1. AlInS3 (R3c, No. 161), -1.5% [0001] uniaxial strain: r²SCAN average transverse strain 0.334 %
2. MgZnSe2 (P3m1), -1% uniaxial strain along [0001]: r²SCAN average transverse strain 0.280 %
3. ordered W0.25Mo0.75Se2 (P-6m2, No. 187), -1.5% [11-20] uniaxial strain: r2SCAN+D3(BJ) average transverse strain 0.288 %
4. B2FeInO6 (R-3, No. 148), -2% [11-20] uniaxial strain: HSE06 (remark: not the ground state) average transverse strain 0.686 %